DFT results

Calculations on a neutral gallium vacancy defect (VGa) in AgAl$_5$Ga (P4/mmm) (28-atom cell, from the pure elements) with HSE06 (remark: doubtful: it includes the strain energy of another functional's geometry) yield an E$_f$ of 0.58 eV.
Calculations on a neutral tungsten vacancy defect (VW) (next to 3 Se and 3 Te) in Se$_5$Ta$_2$Te$_3$W$_2$ (P1) (24-atom cell, from the pure elements) with rev-vdW-DF2 yield an E$_f$ of 1.77 eV.